{"formula": "scheelite-type YVO4", "sg": "I41/a", "case": "Au substituting for V, 1 in 4", "xc": "LDA+U", "total spin magnetic moment of the cell [μ_B]": 2, "largest atomic spin magnetic moment [μ_B]": 0.433}
{"formula": "Ba4NiSbO8", "sg": "P2/m, no. 10", "case": "Sr dopant on a Ba site (Sr_Ba) (site 2 of 2), substituted fraction x = 1/8", "xc": "DFT-r2SCAN", "total spin magnetic moment of the cell [μ_B]": 2, "largest atomic spin magnetic moment [μ_B]": 1.002}
{"formula": "Hf2SnS4Se2", "sg": "P3m1, no. 156", "case": "As dopant on a S site (As_S) (site 4 of 4), substituted fraction x = 1/16", "xc": "MGGAC", "total spin magnetic moment of the cell [μ_B]": 0.980, "largest atomic spin magnetic moment [μ_B]": 0.280}
{"formula": "Ba2LaNbO6", "sg": "P2_1/c, no. 14", "case": "neutral O vacancy defect (Vac_O) (site 3 of 3), 40-atom supercell", "xc": "r2SCAN+rVV10", "remark": "doubtful: the moment doesn't fit the electron count, so bands are partly filled on this k-mesh", "total spin magnetic moment of the cell [μ_B]": 1.021, "largest atomic spin magnetic moment [μ_B]": 0.111}
{"formula": "TlCdCrCl6", "sg": "P312", "case": "neutral Cl vacancy, 27-atom cell", "xc": "DFT-r2SCAN", "total spin magnetic moment of the cell [μ_B]": 10, "largest atomic spin magnetic moment [μ_B]": 3.548}
{"formula": "Ag2CdSiS4", "sg": "Pmn2_1, no. 31", "case": "W dopant on a Cd site (W_Cd), substituted fraction x = 1/4", "xc": "DFT-r2SCAN", "total spin magnetic moment of the cell [μ_B]": 2, "largest atomic spin magnetic moment [μ_B]": 0.981}
{"formula": "rutile tin dioxide", "sg": "P4_2/mnm, no. 136", "case": "As dopant on an O site (As_O), substituted fraction x = 1/16", "xc": "DFT (LDA)", "remark": "doubtful: the k-mesh, or the interpolation on it, may be too coarse", "total spin magnetic moment of the cell [μ_B]": 0.926}
{"formula": "ordered In0.5Ga0.5P0.75As0.25", "sg": "Pm, no. 6", "case": "Ge dopant on an In site (Ge_In) (site 1 of 4), substituted fraction x = 1/8", "xc": "DFT-PBEsol", "remark": "doubtful", "total spin magnetic moment of the cell [μ_B]": 0.262, "largest atomic spin magnetic moment [μ_B]": 0.038}